DFT results

ilmenite lithium metaniobate, [1-100] axis strained uniaxially by +2.25% by AM05 -> calculated lowest direct band-gap energy E_dir 3.895 eV; vs experimental value: unstrained LiNbO3 (R3c): smallest direct gap 3.8 eV (single crystal, optical absorption)
AlCo5 (space group P-62m, no. 189), under 8 GPa by GGA-PBEsol -> calculated bandgap 0.00 eV